{"formula": "NiPSe2S", "case": "2D sheet", "xc": "HSE06 hybrid DFT", "remark": "not the ground state", "net magnetic moment [μB per atom]": 0.4}
{"formula": "NaCrSe2", "case": "(11-20) film, about 8 Å thick (on the ordered crystal's own axes)", "xc": "HSE06 hybrid DFT", "net magnetic moment [μB per atom]": 0.8}
{"formula": "tetragonal CuSnO2", "sg": "I4mm", "xc": "GGA-PBEsol", "net magnetic moment [μB per atom]": 0.0}
{"formula": "orthorhombic manganese monoarsenide", "sg": "Pnma", "xc": "r2SCAN meta-GGA", "net magnetic moment [μB per atom]": 1.1, "measured": "MnAs (NiAs type, P63/mmc): saturation moment per atom = 1.7 μB (extrapolated to 0 K, magnetization)"}
{"formula": "monoclinic VMoW2O10", "sg": "Cm", "xc": "SCAN", "net magnetic moment [μB per atom]": 0.2}
{"formula": "rhombohedral TiAlO3", "sg": "R3c", "xc": "optB86b-vdW", "net magnetic moment [μB per atom]": 0.2}
{"formula": "cubic sodium hexafluorocobaltate", "sg": "Fm-3m", "xc": "PBE+U", "net magnetic moment [μB per atom]": 0.4}
{"formula": "NdLaTe6", "sg": "Amm2", "case": "sheet, 2 layers", "xc": "PBE+D3(BJ)", "net magnetic moment [μB per atom]": 0.4}